Mg1 Pt3 in #65 | HSEsol+SOC (remark: without LO-TO splitting) | ω_max(Γ): 286 cm⁻¹
Be1 Cu2 Pb1 Se4 in #121 | PBEsol | c33: 78.31 GPa | c44: 29.88 GPa | ν_VRH: 0.353 | isotropic aggregate V_P: 3.847 km s⁻¹ | transverse elastic wave velocity in the polycrystal: 1.833 km s⁻¹ | θ_D from elastic constants: 220.0 K
Sc2SSe2 in Immm | mBEEF | hole conductivity effective mass (directional harmonic mean): 0.373 mₑ
W4S6TeSe in Cm | vdW-DF-C09 (remark: doubtful) | average electron effective mass: 0.52 mₑ